Calculated properties

## Mg₂HfGeO₆ in R3, no. 146, +2.4% axial strain in the [0001] direction
MN12-SX results
calculated minimum vertical band gap: 5.804 eV

## y-Y₂Si₂O₇, (001)-plane biaxial strain: +2%
HSE06 hybrid DFT results
calculated minimum vertical band gap: 7.027 eV